Simulation summary

DFT (r2SCAN) run on PtCo6Rh (space group P4/mmm, No. 123), neutral Co vacancy (next to 8 Co, 2 Pt and 2 Rh), 32-atom supercell finished: electronic density of states near the Fermi level (within about 0.4 eV) = 0.792 states/eV per atom, spin polarization ratio near the Fermi energy = -66.34 %, net spin magnetic moment per cell = 51.31 μB, maximum atom-resolved spin moment = 2.144 μB
DFT (r2SCAN) run on MgZr3Pd12 (space group P4/mmm), neutral Zr vacancy (site 2 of 2), 32-atom cell finished: electronic density of states near the Fermi level (within about 0.4 eV) = 0.595 states/eV per atom